DFT results

1. In4Bi3N [P-43m]: DFT-r2SCAN V/N 31 Å³ per atom
2. Ga2SiSe [I-42d], -1% biaxial strain in the (100) plane: DFT (LDA) V/N 22 Å³ per atom
3. Ti3ZnAlIn [I4/mmm]: DFT-PBEsol B_0 117 GPa
4. NaAgTe [P63/mmc]: DFT-HSE06 density 5.338 g cm⁻³, mean nearest-neighbour distance 2.974 Å, unit-cell edge length a 4.759 Å, c 8.199 Å, mean Na-site bond distance (CN = 12) 3.428 Å
5. GeTiO4 [Pmmm]: DFT-PBEsol lowest optical phonon frequency at Γ (imaginary shown as negative) -35.24 cm^-1
6. Rb5AuO2Te [P4/mmm]: DFT-r2SCAN V/N 34 Å³ per atom
7. C54 titanium disilicide: DFT-r2SCAN lowest optical phonon frequency at Γ (imaginary shown as negative) 197.1 cm^-1
8. CoCN2 (cobalt cyanamide) [P63/mmc]: DFT-PBEsol V/N 9 Å³ per atom